At the r2SCAN level, Pd8Se2S (C2/m) shows a ρλ product along the least favorable axis of 39.1 ×10⁻¹⁶ Ω m². At the r2SCAN level, Mg₂AgAl (No. 63) shows a ρλ product along the least favorable axis of 20.4 ×10⁻¹⁶ Ω m². According to r2SCAN, CuSeS (P2/m) has a ρλ product along the least favorable axis of 16.7 ×10⁻¹⁶ Ω m². According to r2SCAN, Y₄ZrZn₅ (No. 123) has a ρλ product along the least favorable axis of 19.5 ×10⁻¹⁶ Ω m². According to r2SCAN, TaPd₅ (No. 65) has a ρλ product along the least favorable axis of 26.3 ×10⁻¹⁶ Ω m². At the r2SCAN level, Th₂Al (No. 140) shows a ρλ product along the least favorable axis of 17.8 ×10⁻¹⁶ Ω m². At the r2SCAN level, LiBa₂Ag₄Al₅ (No. 38) shows a ρλ product along the least favorable axis of 30.3 ×10⁻¹⁶ Ω m². At the r2SCAN+rVV10 level, SbTe₂ (No. 64) shows a ρλ product along the least favorable axis of 41.2 ×10⁻¹⁶ Ω m². According to r2SCAN, VFeRuIr (No. 47) has a ρλ product along the least favorable axis of 14.1 ×10⁻¹⁶ Ω m². At the r2SCAN+rVV10 level, BaSr₂In₂Sb₄ (No. 12) shows a ρλ product along the least favorable axis of 513 ×10⁻¹⁶ Ω m². At the r2SCAN level, CaRh₂Ga₂ (No. 129) shows a ρλ product along the least favorable axis of 34.1 ×10⁻¹⁶ Ω m². At the r2SCAN level, Sc₂ZrRh₃ (No. 65) shows a ρλ product along the least favorable axis of 11.7 ×10⁻¹⁶ Ω m². According to r2SCAN, Ti₅GaAl₄ (No. 123) has a ρλ product along the least favorable axis of 14.1 ×10⁻¹⁶ Ω m². At the r2SCAN level, Sc4Mg5 (I4/mmm) shows a ρλ product along the least favorable axis of 38.4 ×10⁻¹⁶ Ω m². According to r2SCAN, ScMgZrZn (P4mm) has a ρλ product along the least favorable axis of 28.2 ×10⁻¹⁶ Ω m² and a spin polarization P of the electric current of -6 %. At the r2SCAN level, LaMoON₂ (No. 14) shows a ρλ product along the least favorable axis of 41.6 ×10⁻¹⁶ Ω m². At the r2SCAN level, MgRhGe (No. 139) shows a ρλ product along the least favorable axis of 23.3 ×10⁻¹⁶ Ω m². At the r2SCAN level, Ba₂Au₃In₆ (No. 189) shows a ρλ product along the least favorable axis of 35.2 ×10⁻¹⁶ Ω m². At the r2SCAN level, Sc₂PdPt₃Si₄ (No. 115) shows a ρλ product along the least favorable axis of 15.5 ×10⁻¹⁶ Ω m². According to r2SCAN, Ba₃Sr (No. 187) has a ρλ product along the least favorable axis of 116 ×10⁻¹⁶ Ω m². At the r2SCAN+rVV10 level, CsAmS₂ (No. 166) shows a ρλ product along the least favorable axis of 506 ×10⁻¹⁶ Ω m² and a spin polarization P of the electric current of 100 %. According to r2SCAN, Nd₂Zn₅Pb (No. 63) has a ρλ product along the least favorable axis of 67.8 ×10⁻¹⁶ Ω m². At the r2SCAN level, LaCrAsO (No. 129) shows a ρλ product along the least favorable axis of 800 ×10⁻¹⁶ Ω m². At the r2SCAN level, Ni₆Pd₅Pt (No. 71) shows a ρλ product along the least favorable axis of 7.20 ×10⁻¹⁶ Ω m² and a spin polarization P of the electric current of 24 %. According to r2SCAN, Ba₂RhPt₄Sb₃ (No. 115) has a ρλ product along the least favorable axis of 34.7 ×10⁻¹⁶ Ω m² and a spin polarization P of the electric current of 11 %. At the r2SCAN level, Sr₂NiIr₃Ga₄ (No. 115) shows a ρλ product along the least favorable axis of 27.3 ×10⁻¹⁶ Ω m². At the r2SCAN level, HfTaGe (No. 62) shows a ρλ product along the least favorable axis of 32.6 ×10⁻¹⁶ Ω m². At the r2SCAN level, Mg₃In₃Sn₂ (No. 47) shows a ρλ product along the least favorable axis of 11.2 ×10⁻¹⁶ Ω m². According to r2SCAN+rVV10, Ba4InN (Cmcm) has a ρλ product along the least favorable axis of 87.8 ×10⁻¹⁶ Ω m² and a spin polarization P of the electric current of 64 %. According to r2SCAN, Ba₄In₂N (No. 141) has a ρλ product along the least favorable axis of 223 ×10⁻¹⁶ Ω m² and a spin polarization P of the electric current of -51 %. According to r2SCAN, La₁₂AgIn₃ (No. 123) has a ρλ product along the least favorable axis of 28.1 ×10⁻¹⁶ Ω m² and a spin polarization P of the electric current of -1 %. According to r2SCAN+U, Cu₈O₇ (No. 119) has a ρλ product along the least favorable axis of 215 ×10⁻¹⁶ Ω m² and a spin polarization P of the electric current of 100 %.